an extra Ru atom in amorphous Si3N4, charge +2, mean over cells' lowest sites by r2SCAN meta-GGA (remark: a learned potential made the glass; the guest binds to a flaw of the glass in some cells) => QTAIM charge of Ru 0.82 e, total magnetic moment 0.5 μ_B
reactant complex of the gas-phase reaction Si(CH3)2(N(CH3)2)2 + B(OH)(OSiH3)2 → Si(CH3)2(N(CH3)2)(OB(OSiH3)2) + HN(CH3)2, singlet; second reactant: a molecular model of boron's hydroxyl; surface modeled: silica by PW6B95-D3(BJ)//ωB97X-D3(BJ) (remark: not checked against measurements) => enthalpy relative to the separated reactants at 298 K -35.7 kJ mol⁻¹
solid Al(C5H7O3)3 (C5H7O3 has SMILES COC(=O)C=C(C)[O-]), molecular crystal, space group P-1, Z = 2 in the primitive cell by r2SCAN+rVV10//rev-vdW-DF2 (remark: the same calculation in rev-vdW-DF2 missed its lab check on differences between like compounds) => energy of sublimation in the static-lattice approximation 150.4 kJ mol⁻¹, ΔH_subl at T = 298 K 145.4 kJ mol⁻¹
(100) 180° DW in the tetragonal phase of BaTiO3, at -2.5% biaxial strain perpendicular to the polar axis by HSE06 on r2SCAN+rVV10 geometries (remark: not checked against measurements; may not be converged with the cell's length) => energy barrier for domain-wall motion by one step, per unit area 163.2 mJ/m²
gaseous HfHF3, name: trifluorohydridohafnium by binary-encounter-Bethe (BEB) theory on Hartree-Fock orbitals with an ωB97M-V threshold (remark: not checked against measurements; Hartree-Fock's electronic state may differ from DFT's) => electron-impact total ionization cross section (TICS) at 200 eV 5.85 Å², electron-impact total ionization cross section (TICS) at 500 eV 3.85 Å², electron-impact total ionization cross section (TICS) at 1000 eV 2.45 Å²
single Rh adatom at an A-type step on Rh(111) with Ge in every other edge site by RPBE (remark: the same calculation in r2SCAN+rVV10 missed its lab check on barriers; the adatom is metastable, as it's lower once it enters or rearranges the surface; the added element's arrangement is assumed) => upper-terrace diffusion barrier (hopping) 0.140 eV, barrier to adatom hopping along the ascending step edge, on the lower terrace side 0.671 eV, E_a for step descent by hopping (initial state at the upper step edge) 0.623 eV, additional step-edge barrier for hopping down, taken as descent saddle energy minus terrace saddle energy 0.215 eV, descent saddle-point energy for the exchange mechanism, relative to the upper-edge adsorption site 0.060 eV, ES barrier for descent by exchange, E_saddle(step) − E_saddle(terrace) -0.349 eV
S adatom (on Se face) on free-standing Janus 2H-MoSSe monolayer by r2SCAN+rVV10 => stable charge state at midgap Fermi level 0.00 e
CCHC(C)CHCHCC on O-precovered Ru(0001) (3.9 O/nm²), surface cell area 1.02 nm² by rev-vdW-DF2 (remark: the layer rearranges into a higher form than its reference, and a lower one may exist) => nearest-neighbour C_ads–Ru_surf distance 1.92 Å, maximum C–C bond distance in the adsorbate 1.48 Å